| formula | space group | system | theory | remark | result |
|---|---|---|---|---|---|
| beta-Si₃N₄ | - | substitutional rhenium on the silicon site (Re_Si), most stable configuration of each charge state | DD-r2SCAN | the supercell may bias an open shell's anisotropy; not checked against measurements | P_min (q = 0), lowest principal value of the elastic dipole tensor Pij (P > 0 for expansion) 5.3 eV; second-largest principal component of the elastic dipole tensor for charge state 0 (positive if the defect expands the lattice) 15.8 eV; P1 in the 0 charge state (elastic dipole principal values ordered P1 ≥ P2 ≥ P3, positive for dilatation of the crystal) 19.2 eV |
| monoclinic HfO₂ | P2₁/c, No. 14 | substitutional cerium on the hafnium site (Ce_Hf) | G₀W₀@r2SCAN + r2SCAN relaxation energies | less sure for a partly filled d or f shell; the host's gap may be too narrow; not converged with the cell's size; not checked against measurements | (0/1-) charge transition level above the VBM 3.59 eV |